Computed values

crystal	symmetry	case	theory	remark	result
tetragonal intermetallic TaAu$_{3}$	I4/mmm	-	SCAN	-	electronic density of states near the Fermi level (within about 0.2 eV) 0.332 states/eV per atom; mean Fermi velocity ⟨v$_{F}$⟩ 6.136 10⁵ m/s
tetragonal cobalt aluminum silicide (Co$_{5}$Al$_{4}$Si)	P4/mmm	-	HSE06	-	electronic density of states near the Fermi level (within about 0.2 eV) 0.220 states/eV per atom; spin polarization near the Fermi level 12.55 %; maximum site-projected spin moment 0.970 μB
orthorhombic RhCoIr$_{2}$Ba$_{2}$B$_{4}$	C222	-	r²SCAN+rVV10	-	electronic density of states near the Fermi level (within about 0.2 eV) 0.245 states/eV per atom
ZrMoN	P4/nmm	-	TM	-	electronic density of states near the Fermi level (within about 0.2 eV) 0.426 states/eV per atom
cubic intermetallic TiZr$_{2}$V	F$\bar{4}$3m	fixed TiNb$_{2}$V cell	PBEsol	-	electronic density of states near the Fermi level (within about 0.2 eV) 1.679 states/eV per atom; mean Fermi velocity ⟨v$_{F}$⟩ 3.441 10⁵ m/s; direction-averaged Drude plasma frequency 6.339 eV; directionally averaged resistivity–mean free path product 5.023 10⁻¹⁶ Ω m²
orthorhombic intermetallic TaCu$_{5}$	Cmmm	-	LDA	-	electronic density of states near the Fermi level (within about 0.2 eV) 0.611 states/eV per atom
monoclinic Hf$_{2}$Mg$_{2}$AsP$_{3}$	Pm	-	r²SCAN+D3(BJ)	-	electronic density of states near the Fermi level (within about 0.2 eV) 0.134 states/eV per atom
hexagonal hafnium sulfide (Hf$_{2}$S)	P6$_{3}$/mmc	ε$_{biax}$ = -1.5% in the (0001) plane	rev-vdW-DF2	doubtful	electronic density of states near the Fermi level (within about 0.2 eV) 0.503 states/eV per atom